Computed values

a free-standing (100) film of 8 cation layers cut from tetragonal (P42/nmc) ZrO2, indexed on a 3.6 × 3.6 × 5.2 Å cell, with 1 H2O taken up on each face per 37 Å² cell by r²SCAN+rVV10 (remark: not checked against measurements; it may have no barrier to the lower form; only metastable) -> surface stress along the cell's 5.20 Å edge (positive if tensile) -1.67 N/m, surface stress perpendicular to the cell's 5.20 Å edge (positive if tensile) 2.03 N/m, magnitude of the shear surface stress along the cell's 5.20 Å edge 0.00 N/m
clean Si(001)-2×1, band of the wag of SiH2 bonded to Ge and Si (one mode per cell) at the reacting site after the step Si2H6(g) → Si2H5* + H* (at neighbouring atoms of two dimers in one row (bare Si and bare Ge)), 2.4 nm² cell by r²SCAN+rVV10 (remark: the product may have lower forms) -> harmonic wavenumber 673 cm-1, harmonic wavenumber with D in place of H 516 cm-1
O vacancy near the SiO₂/Si₀.₇₅Ge₀.₂₅(001) interface, Si₀.₇₅Ge₀.₂₅ coherently strained to Si, 2.0 Å into the amorphous SiO2 from interface 1, total charge 0, reaction: Si-Si + H2 → Si-H + H-Si by r²SCAN+rVV10 + transition-state theory with a kT/h prefactor (remark: one path at one site in one model; may include a change elsewhere in the stack; the reactants have a lower arrangement; not checked against measurements) -> log10 of the zero-point-corrected forward rate per second (at 125 °C) -9.7, log10 of the zero-point-corrected forward rate per second (at 400 °C) -0.3
gas-phase protolysis WH2Cp2 + N2H4 → WH(NH2NH)Cp2 + H2 by r²SCAN-D4//ωB97X-D3(BJ) (remark: the same calculation in ωB97M-V missed its lab check on transition metals' reaction enthalpies) -> reaction enthalpy at 298 K 30.3 kJ/mol
TiN(001)/a-Al₂O₃/TiN(001) MIM structure with 5.2 added oxygen atoms per nm², N atom (bonded to 4 Ti at 1.96 to 2.05 Å; 4.7 Å from the defect's centre; in the electrode's outer plane) at Al on Ti's site (2.0 Å into the amorphous Al2O3 from the electrode's outer plane) in a stack by PBEsol ΔSCF on r²SCAN geometries (remark: atoms' shifts narrowly missed their lab check; one small model of the interface; the stack has a lower, rebuilt form; includes a wider rearrangement of the stack; atoms move off their sites) -> core-level N 1s binding energy (from the Fermi level, calibrated to one measured line) 396.25 eV, core-level N 1s binding-energy shift (relative to the mean line inside the electrode without the defect) -1.25 eV, initial-state part of the N 1s shift (relative to the mean line inside the electrode without the defect) -1.26 eV, final-state (screening) part of the N 1s shift (relative to the mean line inside the electrode without the defect) 0.01 eV
single missing O atom in a stack of amorphous Al₂O₃ between two Ru(0001) electrodes, interface 1, a-Al₂O₃ side, 3.5 Å from the electrode's surface plane, site bonded to 3 Al, 10.5×10¹³ /cm² by r²SCAN (remark: one site in one model; includes a wider rearrangement of the stack; only its sign was checked against measurements) -> shift of the electron barrier (positive if the effective work function rises) -0.21 eV
gaseous Cu(OMe), name: methoxocopper by ωB97M-V//ωB97X-D3(BJ) -> O 2p share of the orbital emptied by vertical ionization 71 %, Cu 3d share of the orbital emptied by vertical ionization 13 %, H 1s share of the orbital emptied by vertical ionization 11 %, root-mean-square radius of the orbital emptied by vertical ionization 1.4 Å
AlH₂(CH₂CHCH₂)* → AlH₂* + CH₂CHCH₂* on Al/Ir-terminated IrAl(110) by harmonic transition-state theory on RPBE//rev-vdW-DF2 (remark: the barrier may be far too high, as the path may not begin at the reactant's lowest pose; an earlier saddle may be higher) -> log10 of the reaction probability per collision from the gas (300 °C) 0.0
a-Al₂O₃ (7.2 OH/nm²), trimethylaluminium adsorbed on a full inhibitor layer of bis(dimethylamino)dimethylsilane (bound by SiMe2(NMe2)2 + H* → SiC4H12N* + C2H7N; 1.8 per nm²), less one molecule per cell,, lateral cell area: 1.11 nm² by transition-state theory on HSE06-D3(BJ)//r²SCAN+rVV10 (remark: not checked against measurements; one patch of a glass that a learned potential made; the slab has a lower form; with estimated vibrations) -> Arrhenius activation energy of molecular desorption (250 °C) 1.80 eV, log10 of the rate constant of molecular desorption in s⁻¹ (150 °C) -2.0, log10 of the rate constant of molecular desorption in s⁻¹ (250 °C) 2.1, log10 of the rate constant of molecular desorption in s⁻¹ (350 °C) 4.9
second transition state of H₂SO₄-aided water attack on the SiO₂ model cluster Si(OH)F₂-OSiH₃ in aqueous solution (Si–O cleavage pathway), 3 further explicit waters, etchant at 1 mol/L, its parts already together, associative path; at this point: 2 H transfers by B3LYP-D4/C-PCM -> Si-O distance (bond to the leaving group) 1.797 Å, magnitude of the imaginary frequency 180 cm-1
PdAl (P213), averaged over orientations, single crystal with fully diffuse surfaces by r²SCAN + a Boltzmann size-effect model (remark: not checked against measurements; its bulk resistivity comes from a calculation that missed its lab check; leaves out conduction by topological surface states) -> square-wire resistivity at 295 K (5 nm wide) 49.3 μΩ cm, square-wire resistivity at 295 K (10 nm wide) 31.3 μΩ cm, square-wire resistivity at 295 K (20 nm wide) 22.0 μΩ cm, square-wire resistivity at 295 K (50 nm wide) 16.4 μΩ cm
amorphous indium gallium zinc oxide with an atomic ratio of In:Ga:Zn = 2:1:1, Zn atom (bonded to 4 O; 2.69 Å from the defect) at an O vacancy (charge 0; the missing O was bonded to 2 In and 2 Zn; nearest metals In at 1.3 Å, In at 1.8 Å, Zn at 2.3 Å, Zn at 2.7 Å and Ga at 3.5 Å) by HSE06 on r²SCAN geometries (remark: such values missed their lab check; a learned potential made the glass; includes a lasting rearrangement of the glass) -> quadrupole coupling C_Q of ⁶⁷Zn 33.8 MHz